{"compound": "TlNi2GeO3(AsO4)", "space_group": "R-3", "method": "r2SCAN+U+rVV10", "energy advantage of parallel spin alignment over the best alternative arrangement [meV per magnetic atom]": -3}
{"compound": "tetragonal Tl2GdCa", "space_group": "No. 123", "method": "r²SCAN", "energy advantage of parallel spin alignment over the best alternative arrangement [meV per magnetic atom]": -10}
{"compound": "orthorhombic AlCoCaSrO5", "space_group": "No. 19", "method": "r²SCAN", "energy advantage of parallel spin alignment over the best alternative arrangement [meV per magnetic atom]": -74}
{"compound": "triclinic Mn4Y3CaSrNaK2O16", "space_group": "No. 2", "method": "r²SCAN", "remark": "the magnetic order is undecided", "energy advantage of parallel spin alignment over the best alternative arrangement [meV per magnetic atom]": -1}
{"compound": "hexagonal V3In2Cl8", "space_group": "No. 194", "method": "r2SCAN+rVV10", "remark": "the magnetic order is undecided", "energy advantage of parallel spin alignment over the best alternative arrangement [meV per magnetic atom]": -38}
{"compound": "cubic Al3Co4Fe", "space_group": "No. 229", "method": "r²SCAN", "energy advantage of parallel spin alignment over the best alternative arrangement [meV per magnetic atom]": 52}
{"compound": "triclinic Fe17V2O48P11", "space_group": "No. 1", "method": "r2SCAN+U", "energy advantage of parallel spin alignment over the best alternative arrangement [meV per magnetic atom]": -12.5}